Relaxed structures from a DFT study of F on S's site next to interstitial H in MoS2 (P63/mmc); 2H polytype, at the measured lattice

They can include metastable forms, forms that only their symmetry keeps from distorting, and reference structures, such as a clean host or a free molecule. Many lattices were held, and may come from another functional. Learned potentials proposed many of the starting structures, and made any amorphous part.

A supercell with the defect (1 F, 1 H, 24 Mo and 47 S atoms, charge -1, net moment 1 μB), relaxed in r2SCAN:
73
Lattice="0 10.9777 0 9.507 -5.4889 0 -3.169 0 -12.324" pbc="T T T"
S 3.162 -1.841 -10.797
S 6.33 -1.838 -10.802
S -1.592 0.902 -10.802
S 1.577 0.903 -10.798
S 4.74 0.9 -10.794
S -0.007 3.649 -10.802
S 3.164 3.646 -10.801
S 6.332 3.641 -10.806
S -1.597 6.396 -10.807
S 1.577 6.392 -10.801
S 4.748 6.392 -10.802
S -0.008 9.136 -10.801
Mo -1.592 4.565 -9.251
Mo 6.331 -3.671 -9.248
Mo 1.575 -0.927 -9.244
Mo 4.746 -0.926 -9.241
Mo -0.009 1.819 -9.247
Mo 3.161 1.817 -9.242
Mo 6.327 1.816 -9.247
Mo 1.577 4.562 -9.247
Mo 4.749 4.56 -9.25
Mo -0.01 7.306 -9.248
Mo 3.162 7.305 -9.246
Mo -1.594 10.049 -9.247
S 3.161 -1.844 -7.692
S 6.335 -1.841 -7.693
S -1.592 0.902 -7.693
S 1.574 0.904 -7.691
S 4.746 0.904 -7.686
S -0.009 3.649 -7.694
S 6.33 3.645 -7.693
S 3.164 3.65 -7.692
S -1.592 6.391 -7.695
S 1.576 6.392 -7.692
S 4.749 6.389 -7.695
S -0.009 9.134 -7.691
S 1.643 -0.866 -4.685
S 3.238 7.345 -4.683
S 6.371 -3.648 -4.631
S 4.806 -0.882 -4.641
S 7.939 -0.854 -4.571
S 6.395 1.818 -4.57
S 0.012 1.859 -4.622
S 3.194 1.859 -4.631
S 1.596 4.577 -4.648
S 4.783 4.572 -4.617
S 7.926 4.581 -4.647
S -0.018 7.309 -4.591
Mo 1.663 6.46 -3.163
Mo 0.088 9.192 -3.167
Mo 7.944 -4.577 -3.081
Mo 3.21 -1.804 -3.12
Mo 6.354 -1.83 -3.065
Mo 1.61 0.933 -3.09
Mo 4.759 0.931 -3.063
Mo 0.013 3.684 -3.052
Mo 3.177 3.684 -3.077
Mo 4.781 6.421 -3.087
Mo 6.362 3.661 -3.049
Mo 7.928 0.92 -2.933
H 0.757 7.762 -2.224
S 1.612 -0.921 -1.551
S 6.358 -3.673 -1.52
S 7.91 -0.974 -1.487
S 4.756 -0.912 -1.528
S 0.02 1.83 -1.527
S 6.281 1.848 -1.484
S 3.163 1.854 -1.522
S 8.005 4.529 -1.548
S 4.762 4.597 -1.522
S 1.583 4.672 -1.546
S 3.176 7.349 -1.55
F 8.908 1.482 -1.214

A supercell with the defect (1 F, 1 H, 24 Mo and 47 S atoms, charge -1, net moment 1 μB), relaxed in HSE06:
73
Lattice="0 10.9777 0 9.507 -5.4889 0 -3.169 0 -12.324" pbc="T T T"
S 3.164 -1.835 -10.78
S 6.332 -1.833 -10.785
S -1.589 0.907 -10.785
S 1.58 0.908 -10.781
S 4.743 0.905 -10.777
S 6.334 3.648 -10.788
S -0.004 3.654 -10.785
S 3.166 3.651 -10.784
S -1.594 6.401 -10.789
S 1.58 6.397 -10.785
S 4.75 6.397 -10.785
S -0.006 9.142 -10.784
Mo 6.334 -3.665 -9.247
Mo 1.578 -0.922 -9.244
Mo 4.748 -0.92 -9.241
Mo -0.006 1.824 -9.247
Mo 3.163 1.822 -9.242
Mo 6.33 1.822 -9.246
Mo -1.59 4.57 -9.25
Mo 1.58 4.568 -9.247
Mo 4.751 4.566 -9.249
Mo -0.007 7.312 -9.248
Mo 3.164 7.311 -9.246
Mo -1.591 10.055 -9.246
S 3.163 -1.838 -7.707
S 6.337 -1.836 -7.709
S -1.59 0.908 -7.709
S 1.577 0.909 -7.707
S 4.749 0.909 -7.703
S -0.006 3.655 -7.71
S 3.166 3.655 -7.708
S 6.333 3.651 -7.709
S -1.59 6.397 -7.71
S 1.579 6.398 -7.708
S 4.751 6.395 -7.711
S -0.006 9.139 -7.707
S 1.644 -0.872 -4.667
S 3.24 7.343 -4.667
S 6.368 -3.655 -4.618
S 4.805 -0.886 -4.629
S 7.936 -0.859 -4.556
S 6.392 1.812 -4.555
S 0.009 1.855 -4.606
S 3.19 1.853 -4.618
S 1.591 4.572 -4.63
S 4.78 4.566 -4.602
S 7.923 4.575 -4.63
S -0.022 7.303 -4.567
Mo 1.665 6.455 -3.161
Mo 0.084 9.19 -3.163
Mo 7.941 -4.581 -3.083
Mo 3.215 -1.807 -3.12
Mo 6.351 -1.836 -3.069
Mo 1.608 0.929 -3.092
Mo 4.756 0.926 -3.067
Mo 0.008 3.677 -3.051
Mo 3.174 3.677 -3.079
Mo 4.78 6.414 -3.089
Mo 6.356 3.654 -3.048
Mo 7.915 0.909 -2.932
H 0.773 7.761 -2.213
S 1.615 -0.922 -1.569
S 7.999 4.532 -1.564
S 1.586 4.662 -1.563
S 3.182 7.346 -1.567
S 6.355 -3.678 -1.54
S 7.904 -0.986 -1.504
S 4.758 -0.915 -1.545
S 0.017 1.822 -1.544
S 3.16 1.848 -1.541
S 6.271 1.844 -1.502
S 4.757 4.592 -1.539
F 8.888 1.47 -1.233

A supercell with the defect (1 F, 1 H, 24 Mo and 47 S atoms, charge -1, net moment 1 μB), relaxed in PBEsol:
73
Lattice="0 10.9777 0 9.507 -5.4889 0 -3.169 0 -12.324" pbc="T T T"
S 3.162 -1.844 -10.793
S 6.329 -1.841 -10.797
S -1.593 0.899 -10.797
S 1.577 0.9 -10.795
S 4.74 0.896 -10.789
S -0.008 3.645 -10.798
S 3.164 3.642 -10.796
S 6.331 3.64 -10.798
S -1.596 6.392 -10.8
S 1.576 6.389 -10.797
S 4.747 6.388 -10.797
S -0.009 9.132 -10.796
Mo 6.331 -3.673 -9.246
Mo 1.574 -0.93 -9.244
Mo 4.745 -0.929 -9.24
Mo -0.009 1.816 -9.246
Mo 3.16 1.813 -9.24
Mo 6.326 1.813 -9.244
Mo -1.593 4.561 -9.248
Mo 1.576 4.559 -9.246
Mo 4.747 4.557 -9.247
Mo -0.01 7.302 -9.246
Mo 3.161 7.302 -9.245
Mo -1.594 10.046 -9.245
S 3.16 -1.847 -7.693
S 6.334 -1.845 -7.694
S -1.592 0.9 -7.695
S 1.573 0.9 -7.693
S 4.745 0.9 -7.688
S -0.009 3.645 -7.696
S 3.162 3.647 -7.693
S 6.33 3.642 -7.694
S -1.593 6.388 -7.696
S 1.576 6.389 -7.694
S 4.748 6.387 -7.696
S -0.009 9.131 -7.693
S 1.641 -0.863 -4.685
S 3.237 7.344 -4.682
S 6.372 -3.642 -4.633
S 4.807 -0.879 -4.641
S 7.942 -0.842 -4.567
S 6.402 1.819 -4.566
S 0.015 1.865 -4.623
S 3.198 1.862 -4.633
S 1.6 4.581 -4.647
S 4.787 4.576 -4.618
S 7.929 4.585 -4.646
S -0.022 7.309 -4.584
Mo 1.662 6.459 -3.162
Mo 0.087 9.196 -3.168
Mo 7.947 -4.571 -3.086
Mo 3.206 -1.803 -3.125
Mo 6.355 -1.826 -3.068
Mo 1.613 0.937 -3.095
Mo 4.76 0.934 -3.067
Mo 0.02 3.688 -3.057
Mo 3.181 3.687 -3.081
Mo 6.366 3.668 -3.052
Mo 4.783 6.425 -3.091
Mo 7.933 0.927 -2.928
H 0.731 7.749 -2.19
S 1.613 -0.916 -1.56
S 8.008 4.541 -1.555
S 1.592 4.671 -1.552
S 3.178 7.352 -1.559
S 6.36 -3.668 -1.528
S 7.912 -0.976 -1.492
S 4.754 -0.91 -1.537
S 0.024 1.834 -1.536
S 3.165 1.857 -1.529
S 6.277 1.855 -1.489
S 4.765 4.602 -1.529
F 8.892 1.48 -1.199

A supercell with the defect (1 F, 1 H, 24 Mo and 47 S atoms, charge -1, net moment 1 μB), relaxed in RPBE:
73
Lattice="0 10.9777 0 9.507 -5.4889 0 -3.169 0 -12.324" pbc="T T T"
S 3.16 -1.844 -10.808
S 6.327 -1.841 -10.813
S -1.594 0.898 -10.814
S 1.576 0.899 -10.81
S 4.736 0.894 -10.8
S -0.01 3.645 -10.815
S 3.162 3.641 -10.812
S 6.329 3.637 -10.818
S -1.6 6.393 -10.819
S 1.575 6.388 -10.814
S 4.746 6.387 -10.814
S -0.011 9.132 -10.813
Mo 6.329 -3.674 -9.247
Mo 1.572 -0.931 -9.244
Mo 4.743 -0.931 -9.238
Mo -0.012 1.815 -9.247
Mo 3.158 1.813 -9.239
Mo 6.325 1.812 -9.245
Mo -1.595 4.561 -9.25
Mo 1.575 4.558 -9.247
Mo 4.746 4.556 -9.248
Mo -0.013 7.301 -9.248
Mo 3.159 7.301 -9.246
Mo -1.596 10.045 -9.247
S 3.157 -1.849 -7.678
S 6.334 -1.846 -7.678
S -1.594 0.898 -7.68
S 1.57 0.9 -7.677
S 4.744 0.9 -7.67
S -0.011 3.646 -7.681
S 3.161 3.648 -7.678
S 6.328 3.641 -7.679
S -1.594 6.387 -7.681
S 1.574 6.388 -7.679
S 4.747 6.386 -7.682
S -0.011 9.13 -7.678
S 1.642 -0.863 -4.701
S 4.808 -0.879 -4.654
S 1.602 4.578 -4.665
S 7.929 4.589 -4.664
S 3.238 7.346 -4.699
S 6.373 -3.64 -4.646
S 7.945 -0.841 -4.581
S 6.406 1.82 -4.58
S 0.017 1.864 -4.638
S 3.201 1.861 -4.646
S 4.787 4.577 -4.634
S -0.016 7.312 -4.614
Mo 1.66 6.458 -3.167
Mo 0.084 9.194 -3.171
Mo 7.948 -4.57 -3.084
Mo 3.206 -1.803 -3.123
Mo 6.358 -1.823 -3.066
Mo 1.614 0.936 -3.093
Mo 4.764 0.935 -3.065
Mo 0.022 3.688 -3.058
Mo 3.183 3.688 -3.08
Mo 6.367 3.67 -3.053
Mo 4.783 6.426 -3.09
Mo 7.947 0.935 -2.928
H 0.733 7.748 -2.209
S 6.36 -3.667 -1.51
S 7.917 -0.971 -1.478
S 1.609 -0.921 -1.542
S 4.755 -0.91 -1.518
S 0.026 1.834 -1.518
S 3.167 1.857 -1.512
S 6.285 1.856 -1.475
S 8.008 4.539 -1.538
S 4.767 4.603 -1.513
S 1.591 4.673 -1.536
S 3.172 7.35 -1.542
F 8.916 1.493 -1.156
